Simulation summary

[GGA-PBEsol] Zn2AsN3 [Cmc2_1, orthorhombic]: mean electronic relative permittivity = 6.409, long-wavelength refractive index (mean over directions) = 2.531
[DD-RSH-CAM] Ga2MgSe2Te2 [P1, triclinic]: computed band gap = 2.69 eV
[r²SCAN] strontium silver fluoride SrAg6F8 [R-3, rhombohedral], -1.5% uniaxial deformation along [1-100] (remark: doubtful: the cell may not be fully relaxed): energy relative to the unstrained cell = 0.146 meV/atom, uniaxial stress, positive in tension = -0.115 GPa
[CHGNet 0.3.0 (machine-learned potential)] Cd3HgSb4As4 [R3m], +3% biaxial strain in the (0001) plane (remark: doubtful: it relaxed to a cell whose proportions differ from the given one's by over 8%): lowest optical phonon at the zone centre (negative if imaginary) = -37.83 cm⁻¹
[r²SCAN] GeSi3 [Pmmn, orthorhombic], (001) in-plane biaxial strain of -1.5%: volume = 20.3 Å³/atom
[r²SCAN] Sc-Hf-Ru-Ni compound ScHfRuNi [F-43m, cubic]: electron-phonon coupling constant λ = 0.263, electrons' mean free path at 300 K = 9.267 nm
[r²SCAN] V-Pd-Ni-Ru compound V2Pd8NiRu [C2/m, monoclinic], +2.4% [010] uniaxial strain, lateral dimensions fixed: mean distance to the nearest neighbour = 2.676 Å, shortest distance from Pd to its first shell of neighbours = 2.666 Å, longest distance from Pd to its first shell of neighbours = 2.839 Å
[HSE] SnSi4C [Imm2, orthorhombic], at 4 GPa: volume = 17.8 Å³/atom
[optB88-vdW] ThSiSe [I4/mmm, tetragonal], sheared by +1.5% between the [110] and [001] axes: density of states within about 0.2 eV of the Fermi level = 0.170 states/eV per atom
[GGA-PBEsol] sodium lithium silver carbide Na2LiAg3C6 [R32, rhombohedral]: lowest optical phonon at the zone centre (negative if imaginary) = 33.38 cm⁻¹, mean electronic relative permittivity = 3.846, long-wavelength refractive index (mean over directions) = 1.961, birefringence (extraordinary less ordinary index) = 0.519
[HSE] gadolinium indium oxide Gd3InO [P-4m2, tetragonal]: net magnetic moment = 0.00 μB/atom
[PET-OMAD-S (machine-learned potential)] yttrium aluminum oxide YAl3O6 [R3, rhombohedral], +2.25% [0001] uniaxial strain, lateral dimensions fixed: energy relative to the unstrained cell = 4.738 meV/atom, uniaxial stress, positive in tension = 6.880 GPa
[GGA-PBEsol] Nb-Ru compound Nb2Ru [P-3m1, trigonal]: volume = 16.0 Å³/atom
[PET-OMat-S (machine-learned potential)] EuOH [R-3m, rhombohedral], (0001) in-plane biaxial strain of -1.5%: energy relative to the unstrained cell = 3.881 meV/atom, mean in-plane stress, positive in tension = -3.017 GPa
[GGA-PBEsol] FeGe2 [I4/mcm] (remark: without LO-TO splitting): highest zone-center phonon frequency = 309 cm-1
[MACE-MPA-0 (machine-learned potential)] Au-Ag-Ni-In compound Au2AgNiIn2 [C2, monoclinic]: lowest optical phonon at the zone centre (negative if imaginary) = 25.68 cm⁻¹
[BLYP] calcium indium chromium fluoride CaInCrF6 [P312, trigonal], at the lattice parameters of CaInVF6: largest spin moment on one atom = 2.798 μB
[r²SCAN] CaLa2ZrO6 [R-3]: hole mass (harmonic mean over directions) = 2.009 m_e, shear modulus (Hill average) = 57.53 GPa, Young's modulus (Hill average) = 145.6 GPa, elastic constant C11 = 225.8 GPa, elastic constant C12 = 101.2 GPa
[PET-OMat-S+D3(BJ) (machine-learned potential)] scandium indium aluminum nitride ScInAl2N4 [P-4m2, tetragonal], at 5 GPa: lowest optical phonon at the zone centre (negative if imaginary) = 113.4 cm⁻¹, mean lattice thermal conductivity at 300 K = 62.69 W/(m K), lattice thermal conductivity across the c axis at 300 K = 82.37 W/(m K), lattice thermal conductivity along the c axis at 300 K = 23.32 W/(m K), mean lattice thermal conductivity at 300 K with a single isotope of each element = 62.93 W/(m K)
[AM05] tin lead germanide SnPb4Ge5 [R3m, rhombohedral]: computed band gap = 0.00 eV
[GGA-PBEsol] TiSi2C3 [P3m1, trigonal]: hole mass (harmonic mean over directions) = 0.747 m_e, shear modulus (Hill average) = 80.62 GPa, Young's modulus (Hill average) = 213.2 GPa, elastic constant C11 = 390.9 GPa, elastic constant C12 = 113.1 GPa
[TASK] YCuGeS4 [I-4, tetragonal]: hole mass (harmonic mean over directions) = 3.038 m_e
[r2SCAN+D3(BJ)-ATM] RbGeSbBr6 [P312], -1% uniaxial strain along [0001]: mean electronic relative permittivity = 3.825, long-wavelength refractive index (mean over directions) = 1.956
[GGA-PBEsol] Ba-Ca-Cd compound BaCa4Cd [P4/mmm, tetragonal], (001) in-plane biaxial strain of +1.5%: density of states within about 0.2 eV of the Fermi level = 1.100 states/eV per atom, energy relative to the unstrained cell = 1.221 meV/atom, mean in-plane stress, positive in tension = 0.392 GPa
[GGA-PBEsol] Li8PoTe3 [Pm-3m, cubic]: mean electronic relative permittivity = 5.273, long-wavelength refractive index (mean over directions) = 2.296, birefringence (extraordinary less ordinary index) = 0.000
[rSCAN] copper platinum antimonide CuPtSb [F-43m, cubic]: density of states within about 0.2 eV of the Fermi level = 0.436 states/eV per atom, mean Fermi velocity = 9.367 10⁵ m/s
[GGA-PBEsol] zinc indium sulfide Zn5In2S8 [I-4m2, tetragonal]: static dielectric constant = 10.0
[DFT-LDA] yttrium bismuth oxide Y2BiO2 [I4/mmm, tetragonal]: volume = 19.1 Å³/atom
[r²SCAN] strontium palladium platinum germanide Sr2PdPtGe6 [Amm2, orthorhombic]: volume = 20.7 Å³/atom
[BEEF-vdW] Ru4GeSi3 [R3]: shear modulus (Hill average) = 96.80 GPa, Young's modulus (Hill average) = 249.2 GPa, elastic constant C11 = 342.4 GPa, elastic constant C12 = 133.9 GPa, elastic constant C13 = 112.0 GPa
[GGA-PBEsol] Pb3SiGe8 [P1]: volume = 26.6 Å³/atom
[r²SCAN] Ga2Se2Te [I4_1md, tetragonal], (110) in-plane biaxial strain of -3% (remark: without LO-TO splitting): highest zone-center phonon frequency = 290 cm-1